First-principles data

r2SCAN gives the (10-11) surface of Mo9Se11 (P63/m) (ending in Se (out of MoSe) over Se, Mo (out of MoSe) and 2 Se) a tensile surface stress averaged over directions of 0.3 N/m.
r2SCAN with HSE06 band edges gives F on O's site in Ruddlesden-Popper Sr2SnO4 (I4/mmm) (site 4e at 0 0 0.16, in the growth that favours it most) a formation energy with Fermi level in mid gap of -0.03 eV.